[PBEsol] InAl2PSb2 in Imm2, #44: atomic volume = 27.6 Å³/atom